Calculated properties

Formula  Symmetry  System  Functional  Remark  Result
Hf2ZrPt4Sb4  I-42m  Hf vacancy  r2SCAN with HSE06 band edges  -  transition level above valence band (0/-1) 0.19 eV; transition level below conduction band (0/-1) 1.27 eV; transition level above valence band (-1/-2) 0.35 eV; transition level below conduction band (-1/-2) 1.11 eV; transition level above valence band (-2/-3) 0.53 eV; transition level below conduction band (-2/-3) 0.93 eV
baddeleyite (zirconium dioxide)  -  titanium-strontium pair (Ti_Zr–Sr_Zr)  DFT-r2SCAN  -  transition level above valence band (-2/-3) 3.92 eV
AlN  F-43m  S on N's site  r2SCAN with HSE06 band edges  -  transition level above valence band (+1/0) 4.47 eV; transition level below conduction band (+1/0) 0.08 eV
lanthanum diarsenide (LaAs2)  P21/c, No. 14  (10-2) surface, As termination above LaAs  r2SCAN+rVV10  -  tensile surface stress averaged over directions 1.3 N/m
AgHf2 (001)  I4/mmm, No. 139  half a plane of Ag termination above Hf  DFT-r2SCAN  -  outer atoms move out from slab middle (Ag) -0.10 Å
MgBa2As2 (100)  Cmc21, No. 36  MgBa2As2 termination above MgBa2As2, from the bulk band edges  DFT-HSE06  -  electron affinity 2.27 eV
ordered Cd0.2Zn0.8Se  I-4m2, No. 119  iron on the zinc site (Fe_Zn), site 4e at 0 0 0.39  r2SCAN with HSE06 band edges  -  unpaired electrons (charge +1) 5; unpaired electrons (charge 0) 4
LiNb3O8  Cmcm  interstitial Li  DD-RSH-CAM  further charges may be stable  transition level above valence band (+1/0) 5.17 eV; transition level below conduction band (+1/0) 0.59 eV